formula	case	method	remark	result
GeH4 on fluorinated α-Al2O3(0001) with 15.3 bridging F/nm²	molecular adsorbate, areal density 0.73 nm⁻²	r²SCAN+rVV10	-	net Bader charge of the adsorbate 0.02 e; vacuum level shift ΔE_vac due to adsorption 0.01 eV
Ru(CH2CHCH2)(CH2CCH2) adsorbed on Ru(0001)	-	rev-vdW-DF2	-	net Bader charge of the adsorbate -0.73 e; ΔΦ (after minus before adsorption) at one adsorbate per 1.02 nm² -1.15 eV; maximum harmonic vibrational wavenumber of the adsorbate 3048 cm⁻¹
adsorbed Si atom on Si-precovered Mo(110), precoverage 14.3 × 10¹⁴ cm⁻²	surface cell area 1.12 nm²	rev-vdW-DF2	the surface itself rearranges; the layer rearranges into a higher form than its reference, and a lower one may exist	net Bader charge of the adsorbate -0.16 e; adsorption-induced work function change -0.01 eV; maximum harmonic vibrational wavenumber of the adsorbate 302 cm⁻¹
HCl on I-precovered Rh(111) (6.0 I/nm²)	surface cell area 1.01 nm²	rev-vdW-DF2	-	net Bader charge of the adsorbate -0.10 e; adsorption-induced work function change 0.20 eV; maximum harmonic vibrational wavenumber of the adsorbate 2160 cm⁻¹
SiH4 adsorbed on Si(100)-(2×1), with one F on each dimer atom	coverage 0.85 per nm², intact	r²SCAN+rVV10	-	net Bader charge of the adsorbate 0.04 e; vacuum level shift ΔE_vac due to adsorption -0.09 eV
HCOOH adsorbed on α-cristobalite SiO2(101) with 2.4 × 10¹⁴ OSiMe3 and 2.4 × 10¹⁴ OH per cm²	molecular adsorbate, areal density 0.61 nm⁻²	r²SCAN+rVV10	distant slab atoms move, so it may depend on the cell's size; one of several forms of this termination; at best metastable, as a reacted form is lower in r2SCAN+rVV10	net Bader charge of the adsorbate -0.02 e; vacuum level shift ΔE_vac due to adsorption -0.08 eV
Ir(111) with adsorbed CHCCHCHCHC	-	rev-vdW-DF2	-	net Bader charge of the adsorbate -0.65 e; ΔΦ (after minus before adsorption) at one adsorbate per 1.03 nm² -1.07 eV; maximum harmonic vibrational wavenumber of the adsorbate 3072 cm⁻¹
NF3/a-Si3N4 (4.3 NH2 nm⁻², 4.3 NH nm⁻²)	molecular adsorbate, areal density 0.86 nm⁻²	r²SCAN+rVV10	one small patch, and a learned potential made the glass; the surface is metastable, as it has a lower form; at best metastable, as a reacted form is lower in r2SCAN+rVV10	net Bader charge of the adsorbate -0.04 e; vacuum level shift ΔE_vac due to adsorption 0.10 eV